DFT results

[HSE06 on r2SCAN geometries] low-density amorphous InGaZnO4 (5.53 g/cm³), Ga atom (bonded to 4 O; 3.36 Å from the defect) at an O vacancy (charge +2; the missing O was bonded to 1 In and 3 Zn; nearest metals Zn at 2.1 Å, In at 2.2 Å, Zn at 2.7 Å, Zn at 2.8 Å and Ga at 3.3 Å) (remark: such values missed their lab check; a learned potential made the glass; the sign means little, as η is near 1): ⁷¹Ga QCC (C_Q) = -19.9 MHz